Calculated properties

hydroxylated w-ZnO(10-10), 3.0 OH_t + 3.0 OH_b + 3.0 H2O per nm², C atom (in C4H10AlO; bonded to 3 H and Al) of the adsorbed product of the step O-H* + AlMe2(OiPr) → O-AlMe(OiPr)* + CH4, θ = 0.75 nm⁻² | r2SCAN+rVV10 (remark: the product may have lower forms) | smallest bonded C–H distance: 1.09 Å | largest bonded C–H distance: 1.10 Å | bonded C–Al distance: 1.95 Å | height along the surface normal, measured from the adsorbate-free slab's topmost heavy atom: 2.9 Å
oxygen interstitial close to the amorphous HfO2/amorphous SiO2 interface, on the amorphous HfO2 side of interface 1 at 1.3 Å, 3 Hf neighbours in the +1 state and 1 Hf + 1 Si in the -2 state | DFT-HSE06 (remark: one site in one model; a metastable level; includes a wider rearrangement of the stack; the defect moves or rebonds away from this site; not converged with the cell's size; its depth differs with its charge; this method missed its lab check) | trap energy ET − EV for the 0/-1 transition, with respect to the a-HfO2 valence band: 2.09 eV | (0/-1) charge transition level below the CBM of amorphous HfO2: 3.47 eV | trap energy ET − EV for the 0/-1 transition, with respect to the a-SiO2 valence band: 2.90 eV | (0/-1) charge transition level below the CBM of amorphous SiO2: 4.57 eV
gaseous CrF4, name: chromium tetrafluoride | binary-encounter-Bethe (BEB) theory on G0W0 levels//ωB97X-D3(BJ) (remark: not checked against measurements) | σ_ion (total, electron impact, 15 eV): 0.0555 Å² | σ_ion (total, electron impact, 20 eV): 1.01 Å² | σ_ion (total, electron impact, 30 eV): 3.36 Å² | σ_ion (total, electron impact, 50 eV): 5.95 Å² | σ_ion (total, electron impact, 70 eV): 7.12 Å² | σ_ion (total, electron impact, 100 eV): 7.77 Å²
amorphous In-Zn oxide (In:Zn = 1:5), O atom (bonded to 1 In and 3 Zn; 3.75 Å from the defect) at an O vacancy with one H 4.0 Å away (charge -1; as H on metal; the missing O was bonded to 4 Zn; the metals nearest to the vacant site are In at 1.9 Å, Zn at 2.0 Å, Zn at 2.0 Å, Zn at 2.0 Å and In at 3.2 Å) | DFT-r2SCAN (remark: not checked against measurements; a learned potential made the glass; it may ionize in a larger cell; metals trap two of the electrons, and in HSE06 such forms are almost never as stable as charge +1; without the cell's charged background, about 0.2 eV higher per unit of positive charge; with the core hole its sign may differ) | O 1s BE shift (initial state only) vs. mean O BE of the defect-free film: -0.21 eV | O 1s binding energy shift in the initial-state approximation, relative to the same atom without the defect: -0.17 eV
initially bare β-Si3N4(10-10), after adsorbing 6.8 HBr per nm², 1.32 nm² cell | r2SCAN+rVV10 (remark: a rebuilt layer, which a real surface needn't reach; from a provisional projection) | avg. ICOHP (Si–N back bonds, intact), before modification, surface Si binding 1 added Br: -9.36 eV | average Si-N back-bond ICOHP after surface modification (unbroken bonds, surface Si with 1 added Br): -8.18 eV
amorphous Ga2O3, O atom (bonded to 3 Ga at 1.86 to 2.02 Å) (the higher in coupling of 2 such), defect-free, quenched sample 6 | LAK on r2SCAN geometries (remark: such values missed their lab check; a learned potential made the glass) | ¹⁷O NMR quadrupolar coupling parameter C_Q: 5.52 MHz
the first transition state in the aqueous cleavage of the Si-O bond of SiF-O at a corner of the cube Si8O12, whose other corners bear H (a cluster model of SiO2) by HF2⁻, 3 further explicit waters, etchant at 1 mol/L, associative path; at this point: Si-F forms | B3LYP-D4/C-PCM | Si–O(leaving group) distance: 1.625 Å | imaginary-mode frequency νi (magnitude): 144 cm^-1 | silicon–fluorine separation along the forming bond: 2.133 Å | angle of the bond being formed to the leaving-group bond: 82 degrees
α-quartz SiO2(0001) with 9.7 geminal silanols per nm², band of the bend of OH bonded to Si (mixed with the symmetric Si-O stretch of OH bonded to Si; the lower in wavenumber of 2 such; one mode per cell) at the reacting site after the step O-H* + HfCl4 → O-HfCl3* + HCl, 1.4 nm² cell | r2SCAN+rVV10 (remark: not checked against measurements; the product may have lower forms; less sure, as it couples to atoms that were held) | infrared intensity per cell for polarization perpendicular to the surface: 50 km/mol
gas-phase RuF5···GeH4 adduct formed prior to ligand exchange to RuHF4 and GeH3F, spin quartet | ωB97X-D3(BJ) | ΔS(298 K, 1 bar) relative to separated reactants: -132.8 J/(mol K) | d(Ru–Ge) of the additional bond between the reactants: 3.07 Å | Ru-Ge Mayer bond order (extra bond between the reactants): 0.23 | Hirshfeld charge of the first reactant fragment: -0.25 e | α minus β electron population on the first reactant's atoms: 3.01
hydroxylated α-Al2O3(0001) with 15.3 bridging OH/nm², reaction O-AlH2(NEtMe2)* + H2O → O-AlH(OH)(NEtMe2)* + H2 (co-reactant's ligand exchange; following O-H* + AlH3(NEtMe2) → O-AlH2(NEtMe2)* + H2; the grafted Al is bonded to one O and one OH of the surface), lateral cell area of 1.37 nm² | transition-state theory on ωB97M-V//r2SCAN+rVV10 (remark: r2SCAN+rVV10 missed its lab check on barriers; other bonds change too) | log10 k (s⁻¹) for barrier crossing from the adsorbed state, 300 °C: 7.0 | log10 k (s⁻¹) for barrier crossing from the adsorbed state, 400 °C: 7.9
a-In-Ga-O (cation ratio In:Ga = 1:5), O atom (bonded to 2 In and 2 Ga; 3.97 Å from the defect) at an O vacancy (charge +2; the missing O was bonded to 1 In and 2 Ga; nearest metals Ga at 1.7 Å, Ga at 2.3 Å, In at 2.5 Å, Ga at 3.0 Å and Ga at 3.2 Å) | HSE06 on r2SCAN geometries (remark: such values missed their lab check; a learned potential made the glass; the sign means little, as η is near 1) | ¹⁷O NMR quadrupolar coupling parameter C_Q: 2.11 MHz
bare (0001)-oriented cobalt surface, ordered monolayer of the thiol C11H22S (R-SH → RS* + ½ H2, R = undec-10-enyl), surface density 3.81 molecules per nm², 1 in each cell | optB88-vdW on rev-vdW-DF2 geometries (remark: not checked against measurements) | ΔE_rxn per molecule (vs uncoated surface + gas, negative if favourable): -2.81 eV
zero-bias junction of FE HfO2(001) (Pca2_1) with Ti-terminated TiN(111) on both sides, 8 cation planes thick, rock-salt TiN strained to fit the film, abrupt single-domain model, polarization counted from cubic fluorite, with 1/2 F added for each outermost cation at its top interface, polarized away from the top interface, at the interface that the polarization points toward | r2SCAN+rVV10 (remark: not checked against measurements) | density of atomic contacts across the interface between film-side O and electrode-side Ti: 12.7 per nm² | minimum d(O–Ti) across the interface (film O, electrode Ti): 1.97 Å | average O(film)–Ti(electrode) contact distance: 2.12 Å | density of atomic contacts across the interface between film-side Hf and electrode-side Ti: 28.0 per nm² | minimum d(Hf–Ti) across the interface (film Hf, electrode Ti): 2.85 Å | average Hf(film)–Ti(electrode) contact distance: 3.30 Å
bare tetragonal SrTiO3(001), TiO2-ended, ordered monolayer of the sulfonic acid C8H18O3S (R-SO3H → RSO3* + H*, R = octyl, H* on a surface anion), surface density 2.2 molecules per nm², 2 in each cell | optB88-vdW on rev-vdW-DF2 geometries (remark: not checked against measurements) | ΔE_rxn per molecule (vs uncoated surface + gas, negative if favourable): -3.62 eV
bare amorphous HfO2 substrate, C atom (in C2H5O; bonded to 3 H and C) of reacted EtOH (split into C2H5O (on Hf) and H (on O)), θ = 0.84 nm⁻² | PBEsol ΔSCF on r2SCAN+rVV10 geometries (remark: its lab check passed, but had no case like this; one small patch, and a learned potential made the glass; other products may be lower) | C 1s binding energy (referenced to the vacuum level of the adsorbate-free surface, calibrated to one measured line): 290.19 eV
oxygen vacancy near the a-ZrO2/a-SiO2 interface, interface 2, depth 0.3 Å into a-SiO2, CN(Si) = 1, CN(Zr) = 2 | HISS (remark: one site in one model; includes a wider rearrangement of the stack; the same calculation in HSE06 missed its lab check) | defect effective U parameter centered on charge state +1: -2.15 eV
Cu (copper) (Fm-3m), Ge impurity on the (111) surface, (557) vicinal, no reconstruction, ⟨110⟩/{100} steps, terrace width 12.4 Å, Ge–Ge separation 7.6 Å parallel to the step, energy zero: Ge_Cu in the surface layer at mid-terrace | r2SCAN+rVV10 on rescaled PBEsol geometries (remark: not checked against measurements; sensitive to the k-mesh) | site energy E_site of an impurity substituting for a host Cu atom in the step-edge row: -0.14 eV | substitutional site energy at a surface-layer Cu position at the step bottom: 0.29 eV | E_site (solute adatom attached to the step, μ_Cu = E_bulk per atom): 0.13 eV | energy of the terrace adatom site, with the extra Cu atom at its bulk chemical potential: 1.00 eV
subsurface interstitial O under the Si-terminated hexagonal MoSi2(10-11) surface, 1.4 O atoms/nm², most stable site up to 2.15 Å deep | rev-vdW-DF2 (remark: a host atom moved far off its site) | lowest of three vibrational eigenfrequencies with only the O atom free to move: 217 cm^-1 | wavenumber ν̃ of the second highest of three localised oxygen vibrations in a static lattice: 321 cm^-1 | largest of the three oxygen vibration frequencies in the rigid-lattice approximation: 644 cm^-1
silicon-I, chlorine interstitial defect, charge 0, spin 1/2, about C2 symmetry, nucleus: Si with 4 Si at 2.33 to 2.36 Å, 5.51 Å from the atom with the most spin, mean of 4 alike | DFT-HSE06 (remark: the cell is far too small for this state; sensitive to the k-mesh; the isotropic part lacks core polarization) | smallest-magnitude principal value of the ²⁹Si hyperfine tensor: -13.7 MHz | middle principal silicon-29 HFC value by magnitude: -13.8 MHz | largest-magnitude principal component of A(²⁹Si): -15.1 MHz
intermetallic ScAl (Pm-3m), lanthanum diffusing by the vacancy mechanism, La on an Al site next to an Al vacancy, the lowest-energy complex having La shifted to Sc's site, μ limits set by elemental references or spontaneous vacancies, other phases excluded | RPBE on r2SCAN geometries (remark: the same calculation in r2SCAN missed its lab check; the whole cell distorts, so it may depend on the cell's size; may not be converged with the cell's size; an upper bound; diffusion in real samples may be far faster) | Ea for diffusion, equilibrium cv, Sc-rich: 2.05 eV | Ea for diffusion, equilibrium cv, Al-rich: 2.91 eV
AlN with dual cation substitution by Zn (8.33%) and Zr (8.33%) in the layered-hexagonal (h-BN-type) phase, layers held planar, in-plane cell vectors of the wurtzite phase's (0001) plane scaled by -1% biaxial strain, one special quasi-random Al40Zn4Zr4N48 cell | DFT-PBEsol (remark: not checked against measurements) | cell length a: 3.140 Å | cell parameter c: 4.596 Å
CC(O)CO(a) → CCO(a) + CO(a) on the iridium (100) surface | r2SCAN+rVV10//rev-vdW-DF2 (remark: the same calculation in rev-vdW-DF2 missed its lab check) | activation energy from the adsorbed reactant: 0.16 eV
H3O⁺ attack on SiHF2-SiH3 (a molecular model of silicon) in water with hydrolysis of the Si–Si bond, extra explicit waters: 3, etchant: 1 M, mechanism: associative | ωB97M-V/SMD//B3LYP-D4 (remark: this method missed its lab check; probably too high, as the hydronium must stay beside the bond) | Gibbs energy change ΔG for forming the prereaction complex from the separated reactants at 25 °C: 34.7 kJ mol⁻¹ | Gibbs free energy of the first transition state (Si-O bond formation and H transfer) relative to the separated reactants at 25 °C: 109.3 kJ mol⁻¹ | ΔG(separated reactants → intermediate adduct) at 25 °C: 72.5 kJ mol⁻¹ | ΔG‡ measured from the separated reactants at 25 °C (TS2: Si–Si scission and H transfer): 150.7 kJ mol⁻¹ | Gibbs free energy of the product complex relative to the separated reactants at 25 °C: -74.6 kJ mol⁻¹
Rh(C2H4)2(acac) adsorbed on Rh(111) precovered with 10.2 H per nm², 1.57 nm² cell, acac: acetylacetonate | RPBE//rev-vdW-DF2 (remark: the same calculation in rev-vdW-DF2 missed its lab check on clean surfaces) | adsorption energy E_ads (negative = bound): 0.84 eV
interstitial O near the interface of SiO2 on 4H-SiC(1-100), 0.0 Å into the 4H-SiC from interface 2, bonded to 2 Si at charge +1, bonded to 2 Si at charge -2 | DFT-HSE06 (remark: one site in one model; the defect moves or rebonds away from this site; this method missed its lab check; includes rebonding) | mass-weighted distortion ΔQ (0/-2): 8.3 amu^½ Å
am-InGaZnO4, O atom (bonded to 1 In, 1 Ga and 1 Zn; 2.87 Å from the defect) at an O vacancy holding one H (charge -1; as H on metal; the missing O was bonded to 1 In, 1 Ga and 1 Zn; nearest metals Ga at 1.7 Å, Zn at 1.7 Å, In at 2.4 Å, Ga at 2.6 Å and In at 2.9 Å) | LAK on r2SCAN geometries (remark: such values missed their lab check; a learned potential made the glass; it may ionize in a larger cell; metals trap two of the electrons, and in HSE06 such forms are almost never as stable as charge +1) | ¹⁷O NMR quadrupolar coupling parameter C_Q: 4.30 MHz
clean (10-10) surface of AlN, reaction SiH4(g) → SiH3* + H* (dissociative adsorption; SiH3 goes to the Al atom and H to the N atom) at two top atoms that face each other across a trough (bare Al and bare N), lateral cell area of 1.23 nm² | r2SCAN+rVV10 | transition-state Bader charge of the reacting Al atom: 2.42 e | transition-state Bader charge of the reacting N atom: -2.27 e | transition-state Bader charge of the reacting Si atom: 2.11 e | transition-state Bader charge of the reacting H atom: -0.24 e
intermediate in the aqueous oxidation of the Si-Si bond of SiH(OH)-Si on an edge of a ten-atom cage cut from silicon and capped with H, as on a (100) face (a cluster model of silicon) by H2O2 with HF, 3 further explicit waters, etchant at 1 mol/L, its parts already together, multistep oxidation; at this point: adduct | B3LYP-D4/C-PCM | r(Si–Si_leaving): 2.364 Å
adsorbed Ti(C6H6)2(NH3) on N/Ti-terminated TiN(100) | rev-vdW-DF2 | net Bader charge of the adsorbate: -0.03 e | work-function difference between the surface with and without the adsorbate, one adsorbate per 1.34 nm²: -0.85 eV | maximum harmonic vibrational wavenumber of the adsorbate: 3470 cm^-1
surface reaction N2O* → NO* + N* on the (0001) face of ruthenium at an initial methylcyclopentadienyl (MeCp) coverage of 1.9 nm⁻², lateral cell area: 1.59 nm² | RPBE//rev-vdW-DF2 | activation energy from the adsorbed reactant: 0.10 eV | reverse activation barrier from the separately adsorbed products: 2.33 eV | transition-state energy relative to the gas-phase reactant: -0.12 eV
bilayer of ZrSSe (S-Zr-Se from the bottom) on ZrSSe (Se-Zr-S from the bottom) midway between AcB CaB and AcB AbC stacking, stacking listed bottom to top, anions in uppercase | rev-vdW-DF2 (remark: not checked against measurements; sensitive to the choice of valence shells) | energy relative to AcB CaB stacking: 11.95 meV per unit cell | vdW gap d_vdW (atomic plane to atomic plane): 3.072 Å
reaction AlH2Cl* → AlH2* + Cl* on Al-terminated D023-ZrAl3(110) | r2SCAN+rVV10//rev-vdW-DF2 (remark: this method puts whole depositions too far uphill) | surface reaction energy ΔE, each adsorbate in its own cell: 0.21 eV